Computed values

compound	space group	system	theory	result
PbO	-	isolated sheet, -3% in-plane uniaxial strain perpendicular to the shortest lattice vector	PET-OMat-S (machine-learned potential)	strain-induced change in total energy 0.988 meV/atom; uniaxial membrane stress (negative in compression) -0.182 N/m
Cs2ZrI6	Fm-3m	+0.8% biaxial strain in the (001) plane	PET-OMAD-S (machine-learned potential)	strain-induced change in total energy 0.269 meV/atom; half-trace of the in-plane stress tensor (compression negative) 0.123 GPa